Calculated properties

When hole carriers in SrPO$_3$F (space group P2$_1$/c) is calculated with HSE06+SOC (remark: The holes are so heavy that they may hop rather than move in bands, which the calculation assumes), the Seebeck coefficient (1e+18 cm⁻³ doping, 900 K) is 854 μV/K, the Seebeck coefficient (1e+19 cm⁻³ doping, 900 K) is 656 μV/K, the Seebeck coefficient (1e+20 cm⁻³ doping, 900 K) is 458 μV/K and the Seebeck coefficient (1e+21 cm⁻³ doping, 900 K) is 259 μV/K.
We ran HSE06+SOC on hole carriers in Bi$_3$O$_4$F (space group R$\bar{3}$m) and found that its Seebeck coefficient (1e+18 cm⁻³ doping, 900 K) is 835 μV/K, its Seebeck coefficient (1e+19 cm⁻³ doping, 900 K) is 637 μV/K, its Seebeck coefficient (1e+20 cm⁻³ doping, 900 K) is 438 μV/K and its Seebeck coefficient (1e+21 cm⁻³ doping, 900 K) is 241 μV/K.
When hole carriers in InAlSe$_2$ (space group I4/mcm) is calculated with r2SCAN+SOC (remark: The undoped crystal's own electrons and holes change the coefficient by 10 μV/K or more up to 10²¹ per cm³ at 300 K, up to 10²¹ at 600 K and up to 10²¹ at 900 K, and the second set's often at heavier doping and lower temperature too. Those values, of which some even have their sign reversed, hang on the overlap, and on giving electrons and holes the same relaxation time. r2SCAN can close a real gap. HSE06 gives these bands no gap), the Seebeck coefficient (1e+18 cm⁻³ doping, 900 K) is 1 μV/K, the Seebeck coefficient (1e+19 cm⁻³ doping, 900 K) is 2 μV/K, the Seebeck coefficient (1e+20 cm⁻³ doping, 900 K) is 14 μV/K and the Seebeck coefficient (1e+21 cm⁻³ doping, 900 K) is 62 μV/K.
We ran HSE06+SOC on electron carriers in CaMgP$_2$Se$_6$ (space group R3) and found that its Seebeck coefficient (1e+18 cm⁻³ doping, 900 K) is -690 μV/K, its Seebeck coefficient (1e+19 cm⁻³ doping, 900 K) is -491 μV/K, its Seebeck coefficient (1e+20 cm⁻³ doping, 900 K) is -293 μV/K and its Seebeck coefficient (1e+21 cm⁻³ doping, 900 K) is -101 μV/K.
When hole carriers in BaSr$_3$Ti$_4$O$_{12}$ (space group I4mm) is calculated with r2SCAN+SOC, the Seebeck coefficient (1e+18 cm⁻³ doping, 900 K) is 815 μV/K, the Seebeck coefficient (1e+19 cm⁻³ doping, 900 K) is 617 μV/K, the Seebeck coefficient (1e+20 cm⁻³ doping, 900 K) is 420 μV/K and the Seebeck coefficient (1e+21 cm⁻³ doping, 900 K) is 230 μV/K.
When hole carriers in tetragonal CaTiO$_3$ perovskite is calculated with HSE06+SOC, the Seebeck coefficient (1e+18 cm⁻³ doping, 900 K) is 856 μV/K, the Seebeck coefficient (1e+19 cm⁻³ doping, 900 K) is 658 μV/K, the Seebeck coefficient (1e+20 cm⁻³ doping, 900 K) is 460 μV/K and the Seebeck coefficient (1e+21 cm⁻³ doping, 900 K) is 264 μV/K.
We ran r2SCAN+SOC on hole carriers in pyrochlore Y$_2$Pt$_2$O$_7$ (remark: The holes are so heavy that they may hop rather than move in bands, which the calculation assumes) and found that its Seebeck coefficient (1e+18 cm⁻³ doping, 900 K) is 856 μV/K, its Seebeck coefficient (1e+19 cm⁻³ doping, 900 K) is 660 μV/K, its Seebeck coefficient (1e+20 cm⁻³ doping, 900 K) is 462 μV/K and its Seebeck coefficient (1e+21 cm⁻³ doping, 900 K) is 262 μV/K.
We ran HSE06+SOC on electrons in BaMo2O4(PO4)2 (space group P21/c) (remark: The electrons are so heavy that they may hop rather than move in bands, which the calculation assumes) and found that its Seebeck coefficient (1e+18 cm⁻³ doping, 900 K) is -839 μV/K, its Seebeck coefficient (1e+19 cm⁻³ doping, 900 K) is -640 μV/K, its Seebeck coefficient (1e+20 cm⁻³ doping, 900 K) is -442 μV/K and its Seebeck coefficient (1e+21 cm⁻³ doping, 900 K) is -243 μV/K.
We ran HSE06+SOC on electron carriers in C$_{10}$H$_{14}$CuIS$_2$ (space group C2/m) and found that its Seebeck coefficient (1e+18 cm⁻³ doping, 900 K) is -724 μV/K, its Seebeck coefficient (1e+19 cm⁻³ doping, 900 K) is -525 μV/K, its Seebeck coefficient (1e+20 cm⁻³ doping, 900 K) is -326 μV/K and its Seebeck coefficient (1e+21 cm⁻³ doping, 900 K) is -121 μV/K.
We ran r2SCAN+SOC on holes in Ba2OI2 (space group Ibam) and found that its Seebeck coefficient (1e+18 cm⁻³ doping, 900 K) is 765 μV/K, its Seebeck coefficient (1e+19 cm⁻³ doping, 900 K) is 567 μV/K, its Seebeck coefficient (1e+20 cm⁻³ doping, 900 K) is 371 μV/K and its Seebeck coefficient (1e+21 cm⁻³ doping, 900 K) is 185 μV/K.
We ran HSE06+SOC on electrons in Na2PtO3 (space group Fddd) and found that its Seebeck coefficient (1e+18 cm⁻³ doping, 900 K) is -756 μV/K, its Seebeck coefficient (1e+19 cm⁻³ doping, 900 K) is -558 μV/K, its Seebeck coefficient (1e+20 cm⁻³ doping, 900 K) is -360 μV/K and its Seebeck coefficient (1e+21 cm⁻³ doping, 900 K) is -166 μV/K.
When electron carriers in ScInTe$_3$ (space group Cmc2$_1$) is calculated with HSE06+SOC, the Seebeck coefficient (1e+18 cm⁻³ doping, 900 K) is -482 μV/K, the Seebeck coefficient (1e+19 cm⁻³ doping, 900 K) is -452 μV/K, the Seebeck coefficient (1e+20 cm⁻³ doping, 900 K) is -258 μV/K and the Seebeck coefficient (1e+21 cm⁻³ doping, 900 K) is -85 μV/K.
When holes in KMgH3 (space group Pm-3m) is calculated with r2SCAN+SOC, the Seebeck coefficient (1e+18 cm⁻³ doping, 900 K) is 719 μV/K, the Seebeck coefficient (1e+19 cm⁻³ doping, 900 K) is 521 μV/K, the Seebeck coefficient (1e+20 cm⁻³ doping, 900 K) is 326 μV/K and the Seebeck coefficient (1e+21 cm⁻³ doping, 900 K) is 149 μV/K.
We ran HSE06+SOC on electrons in Ca3GeN3 (space group R-3) and found that its Seebeck coefficient (1e+18 cm⁻³ doping, 900 K) is -599 μV/K, its Seebeck coefficient (1e+19 cm⁻³ doping, 900 K) is -407 μV/K, its Seebeck coefficient (1e+20 cm⁻³ doping, 900 K) is -215 μV/K and its Seebeck coefficient (1e+21 cm⁻³ doping, 900 K) is -61 μV/K.
When hole carriers in HgCd$_3$S$_4$ (space group Pmn2$_1$) is calculated with HSE06+SOC, the Seebeck coefficient (1e+18 cm⁻³ doping, 900 K) is 722 μV/K, the Seebeck coefficient (1e+19 cm⁻³ doping, 900 K) is 524 μV/K, the Seebeck coefficient (1e+20 cm⁻³ doping, 900 K) is 328 μV/K and the Seebeck coefficient (1e+21 cm⁻³ doping, 900 K) is 146 μV/K.
When hole carriers in MgHgO$_2$ (space group R$\bar{3}$m) is calculated with r2SCAN+SOC, the Seebeck coefficient (1e+18 cm⁻³ doping, 900 K) is 831 μV/K, the Seebeck coefficient (1e+19 cm⁻³ doping, 900 K) is 633 μV/K, the Seebeck coefficient (1e+20 cm⁻³ doping, 900 K) is 436 μV/K and the Seebeck coefficient (1e+21 cm⁻³ doping, 900 K) is 248 μV/K.